Within r2SCAN, Sc$_{3}$YN$_{2}$ (P6$_{3}$/mmc) (-2.4% biaxial strain parallel to (0001)) is found to have a volume per atom of 16.2 Å³/atom.
CrRuCo4Al2 (R-3m) was studied in r2SCAN+rVV10 (remark: doubtful: it includes the strain energy of another functional's geometry), where its ΔH$_{f}$ equals -0.24 eV atom⁻¹.
Sc$_{2}$Ru$_{4}$GaTl (P4/mmm) was studied in HSE06, where its theoretical E$_{g}$ equals 0.00 eV.
TaW3 (Immm) (+3% biaxial strain in the (100) plane, other dimensions held) was studied in EAM (force field), where its strain-induced change in total energy equals 52.84 meV atom⁻¹ and its mean in-plane stress σ$_{∥}$ (positive = tensile) equals 16.04 GPa.